Task: estimate the BEEF-vdW result for O7Sb2Si2 (space group C2/m).
Answer: electron effective mass 0.84 electron masses

Q: What does PBEsol give for At2Cd (space group Fdd2)?
A: The electron effective mass is 0.15 electron masses.

Task: estimate the HSE06+D3 result for a sheet of Se2Zr (space group P63mc) (layer count 3).
Answer: electron effective mass 0.38 electron masses

Task: estimate the LDA result for BaO6SrTi2 (space group R3m).
Answer: electron effective mass 0.58 electron masses

Task: estimate the N12 result for Mg6SSe2Te3 (space group C2/m) (remark: doubtful).
Answer: electron effective mass 0.26 electron masses

Q: What does r²SCAN give for Ag2GeS3 (space group Cc)?
A: The electron effective mass is 0.16 electron masses.

Q: What does r2SCAN+rVV10 give for BaO3Pd (space group P63mc)?
A: The electron effective mass is 1.29 electron masses.

Task: estimate the LDA result for a sheet of 3R-CCl2Lu2 (1 ML).
Answer: electron effective mass 0.29 electron masses

Q: What does PBEsol give for CdMgS3SeZn2 (space group Pm)?
A: The electron effective mass is 0.16 electron masses.

Task: estimate the r²SCAN result for Fr2MgS2 (space group Ibam).
Answer: electron effective mass 0.26 electron masses

Q: What does r2SCAN+rVV10 give for Sc2Ga3AlN6 (space group Cmmm)?
A: The electron effective mass is 0.27 electron masses.

Task: estimate the HSE06 result for ordered K2.5Li0.5Sb (space group R-3m).
Answer: electron effective mass 0.17 electron masses

Task: estimate the r²SCAN result for BiLaSe4Tl2 (space group P2/m).
Answer: electron effective mass 0.21 electron masses

Task: estimate the PBEsol result for Cs2I5Tl3 (space group C2/m).
Answer: electron effective mass 0.83 electron masses

Task: estimate the r2SCAN+D4 result for Bi5S5SbTe4 (space group Cm).
Answer: electron effective mass 0.19 electron masses

Q: What does rVV10 give for a sheet of ZrSSe (space group Pmn21) (1 layer)?
A: The electron effective mass is 0.71 electron masses.

Q: What does r²SCAN give for Lu3S4Te2Y (space group C2)?
A: The electron effective mass is 0.37 electron masses.

Task: estimate the MS2 result for KCuSi2 (space group P4/mmm).
Answer: electron effective mass 0.48 electron masses

Task: estimate the r2SCAN+rVV10 result for InO3Y (space group Pnma).
Answer: electron effective mass 0.39 electron masses

Task: estimate the PBEsol result for BeCd4Te5 (space group Imm2).
Answer: electron effective mass 0.09 electron masses

Task: estimate the mBJ result for Al2MgS2Se2 (space group P1).
Answer: electron effective mass 0.38 electron masses

Task: estimate the PBEsol result for Be4Cd3S2Te6Zn (space group Fmm2).
Answer: electron effective mass 0.19 electron masses

Q: What does rVV10 give for BiFO2Pb (space group P21/m)?
A: The electron effective mass is 0.54 electron masses.

Task: estimate the PBEsol result for ordered Cd0.8Zn0.2Se (space group R3m).
Answer: electron effective mass 0.05 electron masses

Q: What does LDA (VWN) give for Bi2PoSe2 (space group R3m)?
A: The electron effective mass is 0.25 electron masses.

Q: What does PBEsol give for Al2Ga2MgO8Zn (space group Imm2)?
A: The electron effective mass is 0.30 electron masses.

Task: estimate the r2SCAN+D3(BJ) result for a sheet of ordered In0.25Ga0.75Se (space group Cm) (layer count 2).
Answer: electron effective mass 0.16 electron masses

Q: What does BLYP give for Mg3SeTe2 (space group Cc)?
A: The electron effective mass is 0.19 electron masses.

Q: What does r²SCAN give for Ag2GeHgS3Se (space group Cm)?
A: The electron effective mass is 0.09 electron masses.

Q: What does vdW-DF-C09 give for Al2AsCuSe2 (space group F222)?
A: The electron effective mass is 0.14 electron masses.

Q: What does LDA give for FH2K3 (space group Immm)?
A: The electron effective mass is 0.64 electron masses.

Q: What does r2SCAN+rVV10 give for Hf4S7Se (space group Cm) (remark: doubtful)?
A: The electron effective mass is 0.60 electron masses.